GGA-PBEsol gives Sr4PBiO (space group #107) a mean atomic volume of 28.5 Å³ per atom.
r²SCAN predicts that Ti3NbAl4 (space group #5) has a mean atomic volume of 16.3 Å³ per atom.
LDA predicts that O3-type sodium cobalt oxide ((0001) plane strained biaxially by +1%) has a mean atomic volume of 9.0 Å³ per atom.
LDA gives Pb2Te3 (space group #166) a mean atomic volume of 32.2 Å³ per atom.
vdW-DF2 gives BaRaCaSeO6 (space group #216) a mean atomic volume of 15.4 Å³ per atom.
MACE-MPA-0 (machine-learned potential) gives CrMnAl (space group I4mm) a mean atomic volume of 12.2 Å³ per atom.
r2SCAN-L predicts that NbMoPt6Zn4 (space group I4/mmm) has a mean atomic volume of 15.0 Å³ per atom.
rVV10 predicts that In2Ga2S3Se (space group #160) ((0001) plane strained biaxially by +2%) has a mean atomic volume of 26.4 Å³ per atom.
GGA-PBEsol gives Ga4As3P (space group #215) a mean atomic volume of 22.0 Å³ per atom.
SevenNet-0+D3(BJ) (machine-learned potential) predicts that Rb2LiRhBr6 (space group #164) (+1% uniaxial strain parallel to [11-20]) has a mean atomic volume of 28.7 Å³ per atom.
r2SCAN+D4 gives Ga2SeS (space group #156) a mean atomic volume of 23.1 Å³ per atom.
SG4 gives RbTaF6 (rubidium hexafluorotantalate) (space group #225) (+2% uniaxial strain parallel to [001]) a mean atomic volume of 27.1 Å³ per atom.
rVV10 predicts that MoBr6 (space group #148) (at p = 4 GPa) has a mean atomic volume of 25.5 Å³ per atom.
PET-MAD-S 1.6 (machine-learned potential) gives K2NaInI4 (space group #10) a mean atomic volume of 40.8 Å³ per atom.
MACE-MPA-0 (machine-learned potential) gives CsAcSe2 (space group #194) ((11-20) plane strained biaxially by -0.8%) a mean atomic volume of 39.2 Å³ per atom.
HSE06 gives Cd4SnS4Te (space group #160) a mean atomic volume of 22.5 Å³ per atom.